First-principles data

[TASK] near-interfacial C-on-O defect (H added) in Al2O3 (amorphous) on In2O3(001) (bixbyite), 2.5 Å away from interface 1, within the bixbyite In2O3 (remark: one site in one model; a metastable level in HSE06; the same calculation in HSE06 missed its lab check): 0/-1 thermodynamic transition level with respect to the VBM of bixbyite In2O3 = 1.73 eV